Simulation summary

Compound; Space group; Method; Volume [Å³ per atom]
Ca3Pd2Ge4; C2/m; r²SCAN; 21.0
BaScSe2; R-3m; r²SCAN+rVV10; 26.4